At the r²SCAN+rVV10 level, the etch step (*N)2(*NH)Zr(NH2) + HF(g) + H2O(g) → (*N)2(*NH)ZrF + H2O(g) + NH3(g) (HF replacing NH2, with H2O as the proton's relay; Zr in place of the reacting Si atom; the site also has a dative bond to *NH) on (0001)-oriented β-Si3N4 covered by NH2 and NH species at respective areal densities of 6.0 and 6.0 per nm² (1.50 nm² cell) shows a d(Zr–F) of the new bond in the product of 1.98 Å.